DFT results

| Compound | Space group | Theory | Calculated band gap [eV] |
|---|---|---|---|
| BaRu₂Ga₂C | No. 123 | r2SCAN meta-GGA | 0.00 |